{"compound": "InGaZnO4 (amorphous, low density, 5.53 g/cm³)", "system": "Zn atom (bonded to 4 O at 1.91 to 2.03 Å) (the lower in coupling of 2 such), defect-free, melt-quenched sample 1", "method": "r2SCAN", "remark": "such values missed their lab check; a learned potential made the glass", "⁶⁷Zn quadrupolar coupling constant C_Q [MHz]": -21.8, "ηQ": 0.43}